compound, case, functional, remark, Bader charge of Mo (ground state) [e], "Bader charge of Mo (with the core hole, counting its charge) [e]"
Mo(110)-(2×1) with 0.5 ML of O in threefold hollow sites, "surface Mo atom (bonded to 2 O and 10 Mo, and to O of the adsorbate; 1.1 Å below the adsorbate-free surface's top heavy atom) beside intact adsorbed HCOOH, at a coverage of 0.89/nm²", r²SCAN on r²SCAN+rVV10 geometries, "at best metastable, as a reacted form is lower", 0.74, 0.29